First-principles data

[MS2] Cd2SbTaAs4 (Pmm2), with the lattice vectors of Zn2SbTaAs4 (remark: doubtful): D(E) averaged from about 0.2 eV below to about 0.2 eV above E_F = 0.246 states/eV per atom
[PW91] Ag2CuSn (Pmm2), under uniaxial strain of +2% in the [010] direction: D(E) averaged from about 0.2 eV below to about 0.2 eV above E_F = 0.260 states/eV per atom